Formula, Space group, Functional, Result
FeInVF6, C2, hybrid DFT (HSE06), computed minimum direct energy gap 2.55 eV
RbBiNb2O7, #26, DFT (r2SCAN), computed minimum direct energy gap 3.19 eV; computed E_gap with SO coupling 3.04 eV
SrYAgTe3, #63, hybrid DFT (HSE06), "computed minimum direct energy gap 1.68 eV; computed E_gap with SO coupling 1.16 eV; computed direct gap Eg,dir with spin-orbit coupling included 1.47 eV"
Fr2AgCmF6, #225, DFT (r2SCAN), computed minimum direct energy gap 3.41 eV; computed E_gap with SO coupling 2.54 eV